DFT results

Task: estimate the DFT (LDA) result for the (100) surface of MgPb2SSe2 in Imm2 (8.1 Å film).
Answer: ionization potential 4.96 eV

Q: What does DFT (PBEsol) give for the (100) face of orthorhombic Ag₅Sn in #65 (6.3 Å film)?
A: The density of states within about 0.2 eV of the Fermi level is 0.389 states/eV per atom.

Task: estimate the AM05 result for Ag substituting for Pb in Cs2PbTe2 in C2/c (1 in 6).
Answer: theoretical widest gap near the Fermi level 1.629 eV and theoretical gap between filled and empty levels 0.000 eV

Q: What does r²SCAN+D3(BJ) give for the (110) face of monoclinic Sn₅S₆ in #12 (11.8 Å film) (remark: doubtful: the cells may differ in a second way, such as a distortion that only some of them made, so their differences needn't come from the stated change)?
A: The electron affinity is 4.33 eV.

Q: What does SOGGA give for the neutral sulfur vacancy (V_S) in monoclinic Y₆As₃TeS₂ in #12 (36-atom cell, from the pure elements) (remark: doubtful: it includes the strain energy of another functional's geometry)?
A: The formation energy is 4.44 eV.

Q: What does DFT (PBEsol) give for monoclinic SnGe₄C in #8?
A: The density of states within about 0.2 eV of the Fermi level is 0.110 states/eV per atom, the shear modulus (Hill average) is 49.37 GPa, the Young's modulus (Hill average) is 122.5 GPa, the Poisson's ratio (Hill average) is 0.241, the Vickers hardness (empirical estimate) is 7.455 GPa and the longitudinal speed of sound in a polycrystal is 5.005 km/s.

Q: What does DFT (LDA) give for CaFeSn3 in I4mm?
A: The density of states within about 0.4 eV of the Fermi level is 0.686 states/eV per atom, the spin polarisation near the Fermi level is -39.98 % and the largest spin moment on one atom is 1.778 μB.

Task: estimate the r²SCAN+D3(BJ)-ATM+SOC result for a bromine-for-sulfur substitution (Br_S) (site 1 of 4) in triclinic Cd₅ZnS₄Se₂ in #1 (1 in 8) (remark: doubtful: it includes the strain energy of another functional's geometry).
Answer: substitution energy 1.19 eV